Calculated properties

1. zinc-blende GaP in F-43m: PBE+D4 polycrystalline longitudinal sound velocity 6.144 km/s, polycrystalline transverse sound velocity 3.586 km/s, Debye temperature derived from elastic moduli 436.0 K [experiment: longitudinal speed of sound 6.3 km/s, transverse speed of sound 3.75 km/s, Debye temperature 446 K (300 K)]